Calculated properties

Task: estimate the transition-state theory on rev-vdW-DF2//r2SCAN+rVV10 (no better than guessing on published processes) result for the initial uptake of bis(cyclopentadienyl)ruthenium after the inhibitor aniline (100 Pa; a full layer wherever it stays) on clean Ru(0001) vs. amorphous SiO2 with 4.1 OH/nm² (at 10 Pa precursor) (remark: this method missed its lab check on sticking probabilities; first steps on ideal surfaces, not a film's selectivity; one patch of a glass that a learned potential made; the slab has a lower form; this approach missed its lab check on selectivity; uptake on Ru(0001) may be too high).
Answer: orders of magnitude by which uptake on Ru(0001) is faster than on SiO2 at 150 °C 17.9, orders of magnitude by which uptake on Ru(0001) is faster than on SiO2 at 250 °C 13.7 and orders of magnitude by which uptake on Ru(0001) is faster than on SiO2 at 350 °C 10.8